Computed values

Formula  Symmetry  Method  Computed least direct gap [eV]  Density [g/cm³]  Energy above competing phases [meV/atom]
orthorhombic Ca2LaH7  Imm2, no. 44  r²SCANh  2.28  3.03  24